DFT results

According to transition-state theory on r2SCAN+rVV10 (no better than guessing on published processes), the initial uptake of tricarbonyl(trimethylenemethane)ruthenium after the inhibitor 1-hexyne (100 Pa; a full layer wherever it stays) on bare Ru(0001) versus methylated amorphous SiO2 (a model of SiOCH), with 2.8 Si-CH3 and 1.4 OH per nm² (precursor at 10 Pa) (remark: this method missed its lab check on sticking probabilities; first steps on ideal surfaces, not a film's selectivity; one patch of a glass that a learned potential made; the limits are for a further step that takes 1 s or no time; the slab may have a lower form; this approach missed its lab check on selectivity; uptake on Ru(0001) may be too low; uptake on SiOCH may be too low) has a lower bound on the base-10 logarithm of the uptake rate on Ru(0001) relative to SiOCH at 250 °C of -69.1, a lower bound on the base-10 logarithm of the uptake rate on Ru(0001) relative to SiOCH at 350 °C of -58.1, an upper limit of log10(R_Ru(0001)/R_SiOCH) for uptake at 250 °C of -67.7 and an upper limit of log10(R_Ru(0001)/R_SiOCH) for uptake at 350 °C of -54.8.